Calculated properties

compound & space group & theory & remark & result \\
\hline
PbAg₂AlSe₄ (lead silver aluminum selenide) & #23 & LDA & doubtful: it includes the strain energy of another functional's geometry & formation enthalpy -0.38 eV per atom \\
AuFeFBr3 & P1 & HSE06+D3 & - & volume per atom 31.4 A^3/atom \\